Computed values

* WGe2 (I4/mmm): PET-OMat-S (machine-learned potential) E_form 0.07 eV atom⁻¹
* zinc aluminate spinel: PBE E_form -2.63 eV atom⁻¹ [experiment: formation enthalpy = -493.6 kcal/mol, or -3.058 eV/atom (gahnite, 298 K)]
* orthorhombic LaThW2B8 (Amm2): r2SCAN E_form -0.52 eV atom⁻¹
* AlInGa2S6 (R3): PW91 E_form -0.64 eV atom⁻¹
* trigonal Ru2PtAg (P3m1): rSCAN (remark: doubtful: it includes the strain energy of another functional's geometry) E_form 0.06 eV atom⁻¹
* HfNbS4 (P2/m): PBE+D3(BJ) E_form -1.39 eV atom⁻¹
* trigonal Hf2TiNb3N6 (P3m1): r2SCAN E_form -1.55 eV atom⁻¹
* monoclinic Y2In2Sc4Al3GaN12 (C2): MACE-MPA-0 (machine-learned potential) E_form -1.10 eV atom⁻¹